* C7H3F2N [P21/m]: r2SCAN+D3(BJ) bulk modulus 11 GPa
* tetragonal Ag1 C2 Rb1 [P4_2/mmc], in the unit cell of CsAgC2: mBJ (remark: doubtful) hole mass (harmonic mean over directions) 3.073 m_e
* rhombohedral Al1 Co3 Sc2 [R-3m]: hybrid DFT (HSE06) (remark: doubtful: it relaxed to a cell whose proportions differ from the given one's by over 8%) energy of formation -0.09 eV/atom
* cubic Cu3 Li1 [Pm-3m], in the unit cell of AuCu3: hybrid DFT (HSE06) calculated band gap 0.00 eV
* tetragonal Cu4 Sb5 Y2 [I4/mmm]: PET-OMAD-S (machine-learned potential) bulk modulus 79 GPa
* monoclinic C2 O6 P2 S2 [C2/c], pressurized to 6 GPa: HSE12s calculated band gap 2.71 eV
* tetragonal Ge3 Ru4 V1 [I4/mmm]: DFT (LDA) net moment 0.09 μB/atom
* tetragonal Co1 Fe1 Ga1 V1 [P4_222]: DFT (r2SCAN) (remark: doubtful: the cells may be in different spin or electronic states, so their differences needn't come from the stated change) net moment 0.49 μB/atom
* monoclinic Hg4 Mg1 S2 Se4 Zn1 [Cm], in the unit cell of ZnCdHg4S2Se4: DFT-PBEsol calculated band gap 0.00 eV
* tetragonal Co2 Ni1 W1 [P4/mmm], +1.2% uniaxial strain parallel to [001]: BLYP mean Fermi velocity 2.426 10⁵ m/s
* cubic Al1 F6 La1 [Fm-3m], -1% uniaxial strain parallel to [110]: hybrid DFT (HSE06) volume 17.7 Å³/atom
* TaPd [Pm-3m]: HISS volume 16.5 Å³/atom
* HfTaTi2O8 [C2/m], +3% biaxial strain in the (001) plane: DFT (r2SCAN) longest distance from O to its first shell of neighbours 2.099 Å, strain normal to the (001) plane -3.638 %
* tetragonal Co2 Mn1 Ti1 [P4/mmm]: MS0 (remark: doubtful) net moment 1.26 μB/atom
* Ti3NbRu2 [P4/mmm]: DFT (r2SCAN) bulk modulus 187 GPa
* tetragonal Ge2 Nb1 Pt2 [I4/mmm]: hybrid DFT (HSE06) (remark: without LO-TO splitting) top optical phonon 344 cm-1
* rhombohedral Al6 As3 Ga1 P4 [R3m]: PET-MAD-S 1.6 (machine-learned potential) volume 21.5 Å³/atom
* Nb2MoRu [P4/mmm]: DFT (r2SCAN) energy of formation -0.28 eV/atom
* TaMo [Fd-3m]: hybrid DFT (HSE06) bulk modulus 247 GPa
* triclinic CH3N3O2Se [P-1], -0.8% (010) biaxial strain: r2SCAN+D3(BJ) (remark: doubtful) hole mass (harmonic mean over directions) 3.655 m_e
* monoclinic Ba5 Cd1 [C2/m]: DFT-PBEsol lowest optical phonon at the zone centre (negative if imaginary) 36.50 cm⁻¹
* tetragonal Cs3 Nb1 O4 [I-42m]: DFT (r2SCAN) bulk modulus 29 GPa
* Fe4CoPd2Ni [I4/mmm], +1.2% biaxial strain in the (001) plane: DFT (LDA) density of states within about 0.2 eV of the Fermi level 0.874 states/eV per atom, spin polarisation near the Fermi level -38.80 %, largest spin moment on one atom 2.652 μB, magnetocrystalline anisotropy (positive for an easy axis) 0.006 meV/atom, magnetocrystalline anisotropy per volume (positive for an easy axis) 0.078 MJ/m³, orbital moment of the most magnetic element 0.064 μB
* KCu4S3 [P4/mmm], -2% biaxial strain in the (001) plane: DFT (LDA) density of states within about 0.2 eV of the Fermi level 0.441 states/eV per atom